Computed values

Crystal	Functional	Distance to the nearest Au atom (at its lowest site) [Å]	Height above the clean surface's outermost atom (at its lowest site) [Å]	Bader charge (at its lowest site) [e]	Magnitude of its Hirshfeld spin moment (at its lowest site) [μB]	Energy in the hcp hollow less that in the fcc hollow [eV]
one Cu adatom on strained Au(111) (ε_xx = ε_yy = +3%)	r2SCAN+rVV10	2.48	1.59	0.29	0.00	0.041